Simulation summary

Compound, Symmetry, System, Functional, Result
BaSr2Cu3O6, #12, -, GGA-PBEsol, DOS within ~0.4 eV of EF 0.246 states/eV per atom; Hill-averaged shear modulus GH 66.12 GPa; aggregate Young's modulus Y (VRH) 167.2 GPa; highest Γ-point phonon frequency of the simulation cell 489.2 cm⁻¹; ΔH_mix relative to SrCuO2 (P4/mmm) and BaCuO2 (P4/mmm) 12.58 meV atom⁻¹; Poisson's ratio from the Hill-averaged bulk and shear moduli 0.264
Y3LuCo4C4, #121, -, r²SCAN, DOS within ~0.4 eV of EF 0.463 states/eV per atom; spin polarization P close to the Fermi level -23.21 %; highest Γ-point phonon frequency of the simulation cell 835.7 cm⁻¹; highest spin magnetic moment among all atomic sites 1.162 Bohr magnetons; ΔH_mix relative to YCoC (P42/mmc) and LuCoC (P42/mmc) 2.125 meV atom⁻¹
SrPtSiGe2, Fmm2, -, HSEsol, DOS within ~0.4 eV of EF 0.269 states/eV per atom; ΔH_mix relative to SrPtGe3 (I4mm) and SrPtSi3 (I4mm) 9.650 meV atom⁻¹
ZrAu4, #87, -, r²SCAN+rVV10, DOS within ~0.4 eV of EF 0.401 states/eV per atom
Li2HfZn3, #123, -, HISS, DOS within ~0.4 eV of EF 0.367 states/eV per atom
ZrAgGa, #194, -, HSE, DOS within ~0.4 eV of EF 0.577 states/eV per atom
NbS2, #194, constrained to the NbSe2 lattice, rVV10, DOS within ~0.4 eV of EF 0.682 states/eV per atom
Y3Hg2In, #123, -, r²SCAN+SOC, DOS within ~0.4 eV of EF 0.706 states/eV per atom